With ωB97M-V/SMD//B3LYP-D4, we obtain for aqueous acid hydrolysis of the Si-H bond of SiH2(SiH3)-H, a cluster model of silicon, with H3O⁺ (with 3 extra water molecules treated explicitly, 1 mol L⁻¹ etchant, direct pathway involving no adduct) (remark: this method missed its lab check; probably too high, as the hydronium must stay beside the bond) a gas-phase electronic part of the Gibbs energy barrier at 25 °C of 65.2 kJ/mol, a continuum solvation part of the Gibbs energy barrier at 25 °C of 13.0 kJ/mol, a zero-point part of the Gibbs energy barrier at 25 °C of 5.0 kJ/mol, a thermal enthalpy part of the Gibbs energy barrier at 25 °C of -3.8 kJ/mol and an entropic (-TΔS) part of the Gibbs energy barrier at 25 °C of 54.6 kJ/mol.
With ωB97M-V/SMD//B3LYP-D4, we obtain for the aqueous cleavage of the Si-N bond of Si(OPO(OH)2)(OH)2-NHSiH3 (a cluster model of nitride in phosphoric acid) by HO2⁻ (keeping its O-O bond) (with 3 extra explicit water molecules and 1 M etchant, via an associative route) (remark: this method missed its lab check; ωB97M-V's Si-N barriers are far below those from measured etch rates) a gas-phase electronic part of the Gibbs energy barrier at 25 °C of 113.4 kJ/mol, a continuum solvation part of the Gibbs energy barrier at 25 °C of -63.4 kJ/mol, a zero-point part of the Gibbs energy barrier at 25 °C of -3.1 kJ/mol, a thermal enthalpy part of the Gibbs energy barrier at 25 °C of -6.1 kJ/mol and an entropic (-TΔS) part of the Gibbs energy barrier at 25 °C of 15.4 kJ/mol.
With ωB97M-V/SMD//B3LYP-D4, we obtain for the aqueous cleavage of the Si-Si bond of SiH2(NH2)-SiH3 (a cluster model of silicon-rich nitride) by HF (with 3 extra explicit water molecules and 1 M etchant, via an associative route) (remark: this method missed its lab check; probably overstates the barrier, as another protonated group would leave first) a gas-phase electronic part of the Gibbs energy barrier at 25 °C of 121.9 kJ/mol, a continuum solvation part of the Gibbs energy barrier at 25 °C of -39.8 kJ/mol, a zero-point part of the Gibbs energy barrier at 25 °C of -2.0 kJ/mol, a thermal enthalpy part of the Gibbs energy barrier at 25 °C of -4.5 kJ/mol and an entropic (-TΔS) part of the Gibbs energy barrier at 25 °C of 9.1 kJ/mol.
With ωB97M-V/SMD//B3LYP-D4, we obtain for the aqueous cleavage of the Si-O bond of Si(OH)3-OC2H5 (a cluster model of deposited SiO2) by HF (3 further explicit waters, etchant at 1 mol/L, associative path) (remark: this method missed its lab check) a gas-phase electronic part of the Gibbs energy barrier at 25 °C of -23.4 kJ/mol, a continuum solvation part of the Gibbs energy barrier at 25 °C of 19.8 kJ/mol, a zero-point part of the Gibbs energy barrier at 25 °C of 12.9 kJ/mol, a thermal enthalpy part of the Gibbs energy barrier at 25 °C of -3.4 kJ/mol and an entropic (-TΔS) part of the Gibbs energy barrier at 25 °C of 59.5 kJ/mol.
With ωB97M-V/SMD//B3LYP-D4, we obtain for the aqueous cleavage of the Al-N bond of AlCl2(H2O)-NHAl(OH)2(H2O) (a cluster model of AlN) by HF2⁻ (3 further explicit waters, etchant at 1 mol/L, a path on which the metal first binds the new group) (remark: this method missed its lab check; the metal has fewer neighbors than in many solids, so may react far more easily than its film; the metal may hold too few waters; ωB97M-V's barriers on metals are below measured ones; forms with a further bridge, which can be much lower, were left out) a gas-phase electronic part of the Gibbs energy barrier at 25 °C of 72.0 kJ/mol, a continuum solvation part of the Gibbs energy barrier at 25 °C of -28.7 kJ/mol, a zero-point part of the Gibbs energy barrier at 25 °C of -2.0 kJ/mol, a thermal enthalpy part of the Gibbs energy barrier at 25 °C of -0.9 kJ/mol and an entropic (-TΔS) part of the Gibbs energy barrier at 25 °C of 3.3 kJ/mol.
Calculations on the aqueous cleavage of the W-O bond of WO2(OH)-OWO2OH (a cluster model of WO3) by HF2⁻ (2 further explicit waters, etchant at 1 mol/L, a path on which the metal first binds the new group) with ωB97M-V/SMD//B3LYP-D4 (remark: this method missed its lab check; rough, as its top isn't a saddle; the metal has fewer neighbors than in many solids, so may react far more easily than its film; the metal may hold too few waters; ωB97M-V's barriers on metals are below measured ones; forms with a further bridge, which can be much lower, were left out) yield a gas-phase electronic part of the Gibbs energy barrier at 25 °C of -0.1 kJ/mol, a continuum solvation part of the Gibbs energy barrier at 25 °C of 49.0 kJ/mol, a zero-point part of the Gibbs energy barrier at 25 °C of -7.5 kJ/mol, a thermal enthalpy part of the Gibbs energy barrier at 25 °C of 0.0 kJ/mol and an entropic (-TΔS) part of the Gibbs energy barrier at 25 °C of -3.1 kJ/mol.
With ωB97M-V/SMD//B3LYP-D4, we obtain for the hydrolytic splitting of the Ge–Ge bond of the Ge model cluster Ge(GeH3)2(OH)-GeH3 in water with the help of NH3 (with 3 extra explicit water molecules and 1 M etchant, via an associative route) (remark: this method missed its lab check; ωB97M-V's barriers for Ge and SiGe are far above those from measured etch rates) a gas-phase electronic part of the Gibbs energy barrier at 25 °C of 77.5 kJ/mol, a continuum solvation part of the Gibbs energy barrier at 25 °C of -13.6 kJ/mol, a zero-point part of the Gibbs energy barrier at 25 °C of -3.9 kJ/mol, a thermal enthalpy part of the Gibbs energy barrier at 25 °C of -2.6 kJ/mol and an entropic (-TΔS) part of the Gibbs energy barrier at 25 °C of 60.5 kJ/mol.
Calculations on OH⁻-mediated Si–N bond scission in the SiCN model cluster SiF3-NHCH3 in water (with 3 extra explicit water molecules and 1 M etchant, via an associative route) with ωB97M-V/SMD//B3LYP-D4 (remark: this method missed its lab check; ωB97M-V's Si-N barriers are far below those from measured etch rates) yield a gas-phase electronic part of the Gibbs energy barrier at 25 °C of 100.5 kJ/mol, a continuum solvation part of the Gibbs energy barrier at 25 °C of -42.5 kJ/mol, a zero-point part of the Gibbs energy barrier at 25 °C of -15.6 kJ/mol, a thermal enthalpy part of the Gibbs energy barrier at 25 °C of -0.8 kJ/mol and an entropic (-TΔS) part of the Gibbs energy barrier at 25 °C of -1.1 kJ/mol.